r²SCAN predicts that the (001) surface of NbVMo3 in Cmcm (4.4 Å film) has a work function of 4.49 eV.

PBEsol predicts that the (10-10) surface of GaZr2C in P6_3/mmc (14.3 Å thick layer) has a work function of 3.75 eV.